Simulation summary

Calculations on BaZrAu4Al4 (space group P4mm) with MACE-MPA-0 (machine-learned potential) yield an arithmetic mean of the Voigt and Reuss shear moduli of 23.22 GPa, a Hill Young's modulus EH of 63.49 GPa, an elastic stiffness coefficient c11 of 117.0 GPa, an elastic stiffness coefficient c12 of 52.95 GPa, an elastic stiffness coefficient c13 of 71.90 GPa and an elastic stiffness coefficient c33 of 89.01 GPa. With r2SCAN+rVV10, we obtain for BN (space group P-6m2) an arithmetic mean of the Voigt and Reuss shear moduli of 101.4 GPa, a Hill Young's modulus EH of 247.0 GPa, an elastic stiffness coefficient c11 of 931.2 GPa, an elastic stiffness coefficient c12 of 205.6 GPa and an elastic stiffness coefficient c13 of -0.96 GPa. As measured, BN (cubic, F-43m) has a shear modulus of 409 GPa. As measured, BN (phase not stated) has a Young's modulus of 83 GPa (ceramic, hot-pressed, 5% porosity).